At the DFT-HSE06 level, tetragonal Ga$_{2}$PoTe$_{4}$ (I4/m) shows a calculated minimum direct band gap of 1.845 eV.
At the DFT-PBEsol level, rhombohedral CaSeTe$_{3}$Zn$_{3}$ (R3m) (+0.8% biaxial strain in the (0001) plane) shows a calculated minimum direct band gap of 1.270 eV.
At the DFT-HSE06 level, monoclinic AlCdLiS$_{3}$ (Cm) shows a calculated minimum direct band gap of 3.461 eV.
According to DFT-r2SCAN, monoclinic AlAs$_{3}$GaIn (Cc) (on the lattice of InGaAlP3) has a calculated minimum direct band gap of 1.853 eV.
According to DFT-r2SCAN, tetragonal strontium aluminum tantalate (Sr$_{2}$AlTaO$_{6}$) (P4/mmm) has a calculated minimum direct band gap of 2.048 eV.
According to DFT-HSE06, rhombohedral Cd$_{2}$MgO$_{6}$W (R3) (+4.5% shear strain between [0001] and [11-20]) has a calculated minimum direct band gap of 4.051 eV.
According to MS-PBEl, SiSn (P63mc) (+2% biaxial strain in the (0001) plane, other dimensions held) has a calculated minimum direct band gap of 0.397 eV.
According to mTASK, trigonal BaOTeZn (P3m1) has a calculated minimum direct band gap of 3.369 eV.
At the GW (G0W0@HSE06) level, orthorhombic AuC$_{4}$CuRb$_{2}$ (Pmmm) (at 1.5 GPa) shows a calculated minimum direct band gap of 3.480 eV.
At the DFT-r2SCAN level, Y2InSbTe6 (Cm) (on the lattice of Bi2InSbTe6) shows a calculated minimum direct band gap of 0.969 eV.
At the HSEsol level, monoclinic ordered In$_{0.75}$Ga$_{0.25}$P$_{0.5}$Sb$_{0.5}$ (Cm) (at 3 GPa) shows a calculated minimum direct band gap of 0.436 eV.
At the DFT (LDA) level, Au2Al2Se3Te (C2) (at 6 GPa) shows a calculated minimum direct band gap of 1.196 eV.
At the RS-DDH level, tetragonal scheelite bismuth orthovanadate (-1% uniaxial strain along [001]) shows a calculated minimum direct band gap of 3.414 eV.
According to PBE0, tetragonal zinc germanium diarsenide (ZnGeAs$_{2}$) (I$\bar{4}$2d) (on the lattice of ZnGeP2) has a calculated minimum direct band gap of 2.180 eV. As measured, unstrained ZnGeAs2 (I-42d) has a band gap of 1.15 eV.
According to DFT-r2SCAN, trigonal ordered Ba$_{0.5}$Ca$_{0.5}$AgP (P$\bar{3}$m1) has a calculated minimum direct band gap of 0.724 eV.
According to DFT-PBEsol, Cs4Cd2SnSi (Amm2) (on the lattice of Cs4Zn2SnSi) has a calculated minimum direct band gap of 0.261 eV.